Computed values

## Nb2Ir2GaSb in I-42d
r2SCAN meta-GGA results
rms displacement along one axis at 0 K (Nb): 0.032 Å
rms displacement along one axis at 0 K (Ir): 0.027 Å
rms displacement along one axis at 0 K (Ga): 0.039 Å
rms displacement along one axis at 0 K (Sb): 0.031 Å